DFT-r2SCAN predicts that LiVCoGa (space group F-43m) has a density of states effective mass for electrons of 1.7 m_0, a conduction-band effective DOS at 300 K of 5.7e+19 cm⁻³, an E_CB2 − E_CB1 of 0.20 eV, an effective hole mass of 0.57 m_0, a density of states effective mass of holes of 1.8 m_0 and a NV (300 K) of 6e+19 cm⁻³. DFT-r2SCAN gives FrSrB3H12 (space group P2_12_12, orthorhombic) a density of states effective mass for electrons of 0.83 m_0, a conduction-band effective DOS at 300 K of 1.9e+19 cm⁻³, an E_CB2 − E_CB1 of 0.36 eV, an effective hole mass of 3.1 m_0, a density of states effective mass of holes of 5.6 m_0 and a NV (300 K) of 3.3e+20 cm⁻³. r²SCAN+U+rVV10 predicts that In5MnBr8 (space group R3m, rhombohedral) has a density of states effective mass for electrons of 0.41 m_0, a conduction-band effective DOS at 300 K of 6.5e+18 cm⁻³, an energy separation to the next conduction band of the same spin of 2.06 eV, an energy separation to the opposite-spin conduction band minimum of 1.91 eV, an effective hole mass of 5.8 m_0 and a density of states effective mass of holes of 6.6 m_0. r²SCAN+rVV10 gives C16H15FN2Pd (space group C2/c, monoclinic) a density of states effective mass for electrons of 10 m_0, a conduction-band effective DOS at 300 K of 8.4e+20 cm⁻³, an E_CB2 − E_CB1 of 0.00 eV, an effective hole mass of 13 m_0, a density of states effective mass of holes of 12 m_0 and a NV (300 K) of 1.1e+21 cm⁻³. DFT-r2SCAN predicts that BiIrZr (space group F-43m, cubic) has a density of states effective mass for electrons of 0.093 m_0, a conduction-band effective DOS at 300 K of 7.1e+17 cm⁻³, an E_CB2 − E_CB1 of 2.38 eV, an effective hole mass of 0.55 m_0, a density of states effective mass of holes of 1.8 m_0 and a NV (300 K) of 5.8e+19 cm⁻³. r²SCAN+U predicts that MnZnPbF6 (space group P-31c, trigonal) has a density of states effective mass for electrons of 0.39 m_0, a conduction-band effective DOS at 300 K of 6.1e+18 cm⁻³, an energy separation to the next conduction band of the same spin of 1.07 eV, an energy separation to the opposite-spin conduction band minimum of 0.21 eV, an effective hole mass of 4.1 m_0 and a density of states effective mass of holes of 3.3 m_0. r²SCAN+U predicts that WInSr2O6 (space group P2_1/c, monoclinic) has a density of states effective mass for electrons of 3.0 m_0, a conduction-band effective DOS at 300 K of 1.3e+20 cm⁻³, an energy separation to the next conduction band of the same spin of 0.00 eV, an energy separation to the opposite-spin conduction band minimum of 0.43 eV, an effective hole mass of 4.3 m_0 and a density of states effective mass of holes of 3.4 m_0. r²SCAN+rVV10 gives C3H10N2O2 (space group Pna2_1, orthorhombic) a density of states effective mass for electrons of 2.4 m_0, a conduction-band effective DOS at 300 K of 9.4e+19 cm⁻³, an E_CB2 − E_CB1 of 0.00 eV, an effective hole mass of 6.5 m_0, a density of states effective mass of holes of 9.6 m_0 and a NV (300 K) of 7.4e+20 cm⁻³.